Calculations on Ra2TeF2 (101) (space group I4/mmm) (t_film = 8.5 Å) with PET-MAD-S 1.6 (machine-learned potential) yield a surface energy of 0.48 J/m².
Calculations on Be2Sn2P3Bi (space group P1) with HSE06 hybrid DFT yield a computed band gap of 0.69 eV.
Calculations on WTi3O8 (space group Immm) with DFT-LDA (remark: doubtful: it includes the strain energy of another functional's geometry) yield an energy of formation of -3.22 eV per atom.
With MACE-MPA-0 (machine-learned potential), we obtain for C2SiGe5 (space group Pm) (remark: doubtful: it relaxed to a cell whose proportions differ from the given one's by over 8%) a volume of 16.5 Å³ per atom.
With HSE06 hybrid DFT, we obtain for Nb2IrPdSi2 (space group Pmc21) (remark: doubtful: it includes the strain energy of another functional's geometry) an energy of formation of -0.91 eV per atom.
Calculations on Ta_{Ti} (site 3 of 3) in Ti3PtSi4 (space group Pm) (1/12 substitution) with r2SCAN meta-GGA yield a lattice constant a of 4.908 Å, a lattice constant b of 3.716 Å, a lattice constant c of 6.482 Å, a mean distance from the doped site to its 7 nearest neighbours of 2.654 Å and a change in volume per atom of 0.326 %.
With DFT (PBEsol), we obtain for Al5NP4 (space group Imm2) a volume of 18.0 Å³ per atom.
With r2SCAN meta-GGA, we obtain for scheelite-type CsTcO4 (001) (t_film = 13.9 Å) an ionization potential of 7.65 eV.
Calculations on Mn_{Si} in Si2CN4 (space group Aea2) (25% Mn doping) with HSE06 hybrid DFT yield a lattice constant a of 5.554 Å, a lattice constant b of 13.99 Å, a lattice constant c of 4.876 Å, a mean distance from the doped site to its 4 nearest neighbours of 1.852 Å and a change in volume per atom of 1.151 %.
With HSE06+D3, we obtain for Nb2W2O11 (space group R-3m) a lattice constant a of 5.632 Å, a lattice constant c of 25.59 Å, a density of 5.169 g/cm³, a mean distance to the nearest neighbour of 1.808 Å and a mean spacing of the layers of 8.529 Å.
With r2SCAN+D3(BJ), we obtain for Cu4ZnAl (space group C2/m) an energy of formation of -0.15 eV per atom.
With r2SCAN+D3(BJ), we obtain for a two-dimensional crystal of SnTaVS6 (space group Cm) (1 layer thick) a net moment of 0.22 μB per atom.
Calculations on Ba4Au3 (space group P-1) with PET-MAD-S 1.6 (machine-learned potential) (remark: without LO-TO splitting) yield a top optical phonon of 100 cm⁻¹.
With EAM (force field), we obtain for Ta4Pt (space group I4/m) a lowest optical phonon at the zone centre (negative if imaginary) of 93.97 cm⁻¹.
Calculations on O_{P} (site 3 of 3) in In4P2AsSb (space group Pmm2) (1/8 substitution) with r2SCAN meta-GGA (remark: doubtful: the moment doesn't fit the electron count, so bands are partly filled on this k-mesh) yield a computed gap between filled and empty levels of 0.000 eV.
Calculations on Al_{Ag}^{×} (site 1 of 2) in Ag4Al3 (space group R3) (supercell of 28 atoms, under silver-rich conditions) with r2SCAN meta-GGA yield a defect formation energy of 0.27 eV.